Task: estimate the r2SCAN result for an O atom (bonded to 2 In and 1 Zn at 1.94 to 2.06 Å) in a-InGaZnO4 (cooling rate 270 K/ps) (defect-free, melt-quenched sample 2) (remark: such values missed their lab check; a learned potential made the glass).
Answer: C_Q(¹⁷O) 5.32 MHz and asymmetry ηQ of the quadrupole coupling tensor 0.68

Q: What does transition-state theory on rev-vdW-DF2//r²SCAN+rVV10 give for the reaction O-H* + SiH4 → O-SiH3* + H2 (first ligand exchange) on a-SiO2 surface, OH coverage 4.1 nm⁻² (slab model with a 1.45 nm² lateral cell) (remark: r2SCAN+rVV10 missed its lab check on barriers; one patch of a glass that a learned potential made)?
A: The base-10 logarithm of the rate constant (s⁻¹) at 300 °C, with the adsorbed state as the initial state is -0.7 and the base-10 logarithm of the rate constant (s⁻¹) at 400 °C, with the adsorbed state as the initial state is 1.0.